Computed values

transition-state theory on HSE06-D3(BJ)//r2SCAN+rVV10 predicts that H2 adsorbed on a full inhibitor layer of 1,2,4-triazole (bound by triazole + OH* → C2H2N3* + H2O; 3.4 per nm²) on amorphous SiO2 with 4.1×10¹⁴ OH/cm² (1.45 nm² periodic slab, gas held at 10 Pa) (remark: r2SCAN+rVV10 missed its lab check on layers' densities and losses; one patch of a glass that a learned potential made; the slab has a lower form) has a log10 of the equilibrium fractional coverage by the intact molecule, ignoring reactions (250 °C) of -7.6.
transition-state theory on optB88-vdW//r2SCAN+rVV10 predicts that MoO2Cl2 adsorbed on a full inhibitor layer of (dimethylamino)trimethylsilane (bound by SiMe3(NMe2) → SiC5H14N* + ½ H2; 2.0 per nm²), less one molecule per cell, on clean tungsten (110) surface (1.48 nm² periodic slab, gas held at 10 Pa) (remark: not checked against measurements; the adsorbed precursor has a lower state, perhaps behind a barrier; with estimated vibrations) has a log10 of the equilibrium fractional coverage by the intact molecule, ignoring reactions (400 °C) of 0.0.